Calculated properties

Formula  Case  Theory  Remark  Average bond length d_avg of surface N coordinated to 4 metal atoms [Å]  Average net atomic charge (Bader) of surface nitrogen with 4 cation neighbors [e]  Average bond length d_avg of surface O coordinated to 2 metal atoms [Å]  Average net atomic charge (Bader) of surface oxygen with 2 cation neighbors [e]  Average bond length d_avg of surface O coordinated to 4 metal atoms [Å]  Average net atomic charge (Bader) of surface oxygen with 4 cation neighbors [e]
free-standing fluorite (Fm-3m) CeO2(100) slab with 6 cation layers  replacement of 3 O by 2 N at an areal density of 1 per 29 Å² on each face  r²SCAN+rVV10  not checked against measurements  2.30  -1.38  2.18  -1.20  2.36  -1.23